DFT results

Crystal & Space group & Functional & Remark & ΔH$_{mix}$ relative to CdO (Fm-3m) and ZnO (Fm-3m) [meV/atom] \\
\hline
ordered Zn$_{0.75}$Cd$_{0.25}$O & Pm-3m, #221 & SevenNet-l3i5 (machine-learned potential) & doubtful: the cell and its end members may not have kept one structure & 88.43 \\